KNaTeBr₆ [P312, no. 149], +1% uniaxial strain along [11-20] / DFT-r2SCAN / lowest zone-centre optic mode frequency (negative when imaginary): 10.27 cm-1 / direction-averaged optical dielectric constant: 3.344 / orientationally averaged refractive index in the long-wavelength limit: 1.829
Na2TaNbO6 [Imm2] / DFT-r2SCAN / lowest zone-centre optic mode frequency (negative when imaginary): -125.4 cm-1 / direction-averaged optical dielectric constant: 4.665 / orientationally averaged refractive index in the long-wavelength limit: 2.160